formula, symmetry, system, functional, remark, "E_f − E_f,min for P sites, Co-rich limit bounded by zero native defect formation energy [eV]", "E_f − E_f,min for P sites, Si-rich limit bounded by zero native defect formation energy [eV]", "defect formation energy relative to the lowest-energy P site, with chemical potentials halfway between their extremes [eV]"
cobalt monosilicide, P2₁3, "one added atom of phosphorus, on a Si site, having kicked out the Si atom", PBEsol, not checked against measurements; a lower pair with a displaced host atom isn't counted; may not be converged with the cell's size, 6.74, 4.70, 5.72